Q: What does PBEsol give for CsRbK2OI2 [No. 107]?
A: The formation energy is -1.45 eV/atom.

Task: estimate the AM05 result for Hg3Zn2Se5 [No. 44] (remark: doubtful: it includes the strain energy of another functional's geometry).
Answer: formation energy -0.39 eV/atom

Task: estimate the optB88-vdW+SOC result for NbReSe2Te2 [No. 156].
Answer: net magnetic moment 0.00 μB/atom

Q: What does r2SCAN give for Cr4N [No. 65] (at p = 5 GPa) (remark: without LO-TO splitting)?
A: The highest zone-center phonon frequency is 640 cm-1.

Task: estimate the HSE06 result for AgGaTe2 [No. 122] (-3% isotropic strain within the (110) plane).
Answer: strain normal to the (110) plane 2.710 %

Q: What does r2SCAN give for SrZn4Pd [P-6m2]?
A: The formation energy is -0.37 eV/atom.

Task: estimate the r2SCAN result for Mg4HgSeTe4 [No. 82].
Answer: mean electron effective mass 0.21 m_e

Task: estimate the PBEsol result for Fe3As2 [No. 164].
Answer: density 8.295 g/cm³, mean distance to the nearest neighbour 2.296 Å, lattice constant a 3.800 Å, lattice constant c 5.081 Å and mean distance from the Fe site to its first shell of neighbours 2.353 Å